First-principles data

[ωB97X-D3(BJ)] gaseous Mo(CH3N(CH3)NH)(N(CH3)2)3: μ = 2.26 D
[rev-vdW-DF2] gaseous Tm(C17H29)2(BH4) (C17H29 has SMILES CC(C)(C)c1cc(C(C)(C)C)[c-](C(C)(C)C)c1), from the C2/c polymorph, 2 formula units per primitive cell: μ = 3.66 D, average thulium–carbon bond length = 2.636 Å, average thulium–boron bond length = 2.626 Å
[ωB97X-D3(BJ)] gaseous RhH(SiCl3)Cl(CO): μ = 3.30 D
[rev-vdW-DF2] gaseous Cd(diglyme)(hfac)2, from the P-1 polymorph, 4 formula units per primitive cell: μ = 6.97 D, lowest harmonic frequency ω_min = 12 cm-1, average cadmium–oxygen bond length = 2.375 Å
[ωB97X-D3(BJ)] gaseous Co(PF3)4: μ = 0.35 D
[ωB97X-D3(BJ)] gaseous B(NH2)3: μ = 0.03 D
[ωB97M-V without VV10//ωB97X-D3(BJ)] gaseous MgPhCl, name: chloro(phenyl)magnesium: dipole moment μ = 2.09 D
[ωB97X-D3(BJ)] gaseous Mo(SiHCl2)I3: μ = 2.42 D
[ωB97M-V without VV10//ωB97X-D3(BJ)] gaseous MgCp(tBu), name: (tert-butyl)(cyclopentadienyl)magnesium: dipole moment μ = 1.15 D
[ωB97M-V without VV10//ωB97X-D3(BJ)] gaseous Co(OAc)3, name: tris(acetato)cobalt: dipole moment μ = 0.15 D
[ωB97X-D3(BJ)] gaseous RhOCl(PF3)2 (remark: a species has a lower, rearranged form): μ = 1.02 D
[rev-vdW-DF2] gaseous Lu(C10H10F7O2)3(phen) (C10H10F7O2 has SMILES CC(C)(C)C(=O)C=C([O-])C(F)(F)C(F)(F)C(F)(F)F), of the crystal in space group P21/c, Z = 4 (primitive cell), hypothetical packing adopted from the Dy analogue: μ = 9.50 D, average lutetium–oxygen bond length = 2.257 Å, average lutetium–nitrogen bond length = 2.499 Å
[ωB97X-D3(BJ)] gaseous Mo(HCOO)Cp(CO)3: μ = 4.24 D
[PBE0-D3(BJ)] gaseous CH3C(CH3)NCHCH2: molecular dipole moment = 2.20 D, E(HOMO) = -6.79 eV, calculated HOMO-LUMO gap = 5.90 eV, vibrational energy at 0 K = 339.3 kJ/mol, entropy S°(T) at T = 298 K = 348 J/(mol K)
[ωB97X-D3(BJ)] gaseous Ti(N(CH3)2)2(SiClF2)Cl: μ = 5.23 D
[ωB97X-D3(BJ)] gaseous Ti(CH2)Cl3: μ = 2.14 D
[ωB97M-V without VV10//ωB97X-D3(BJ)] gaseous Co(CO)2(NO)(PMe3), name: dicarbonyl(nitrosyl)(trimethylphosphine)cobalt (remark: spin-contaminated): dipole moment μ = 4.81 D
[ωB97X-D3(BJ)] gaseous Zn(C2H5)(NH2): μ = 0.64 D
[ωB97X-D3(BJ)] gaseous Mo(OOH)Cp(CO)2: μ = 2.85 D
[ωB97X-D3(BJ)] gaseous Al(CH3N(CH3)NH)(CH3)Cl: μ = 3.79 D
[ωB97X-D3(BJ)] gaseous SnClF: μ = 3.55 D
[ωB97X-D3(BJ)] gaseous MoO(OH)4: μ = 3.19 D
[ωB97X-D3(BJ)] gaseous W((CH3)3CN)2(N(CH3)2)(HCOO): μ = 1.73 D
[ωB97X-D3(BJ)] gaseous Nb(N(CH3)2)(CH3)2Cl2: μ = 3.28 D
[ωB97X-D3(BJ)] gaseous Ta(CH3O)3I2: μ = 2.15 D
[ωB97M-V without VV10//ωB97X-D3(BJ)] gaseous Cr(CO)5(NH3), name: amminepentacarbonylchromium: dipole moment μ = 5.72 D
[ωB97M-V without VV10//ωB97X-D3(BJ)] gaseous CoCp(CO)(NCMe), name: (acetonitrile)(carbonyl)(cyclopentadienyl)cobalt (remark: a ground state's spin is unsure): dipole moment μ = 5.98 D
[rev-vdW-DF2] gaseous Ga2(C4H7O3)2(Me)4 (C4H7O3 has SMILES COC(=O)C(C)[O-]), from the crystal, s.g. P21, 2 f.u./primitive cell: μ = 2.08 D, lowest harmonic frequency ω_min = 22 cm-1, average gallium–oxygen bond length = 2.026 Å, average gallium–carbon bond length = 1.968 Å
[ωB97M-V without VV10//ωB97X-D3(BJ)] gaseous W(CO)4(NCMe), name: (acetonitrile)tetracarbonyltungsten: dipole moment μ = 3.15 D
[ωB97X-D3(BJ)] gaseous Nb(CH3C(O)O)Cl4: μ = 3.07 D
[ωB97X-D3(BJ)] gaseous IrH(CH2CHCH2)(CH3)(CO)3: μ = 1.74 D
[ωB97X-D3(BJ)] gaseous Mo((CH3)3CNH)Br3: μ = 5.58 D